DFT results

compound & space group & system & method & result \\
\hline
WRhBiO6 & P3 & - & r²SCAN & volume per atom 13.1 Å^3/atom \\
Mn5Co24 & I-43m & (110) surface & r²SCAN & surface energy 2.30 J/m² \\